Computed values

Formula  Space group  Functional  Calculated band gap [eV]
LiB<sub>6</sub>  Cmmm  GGA-PBE  1.32
ScCu<sub>2</sub>LuS<sub>4</sub>  Pm  HSE  2.00
W3N5H3  R3m  HSE  0.00
B2 HfCo  Pm-3m  GGA-PBE  0.00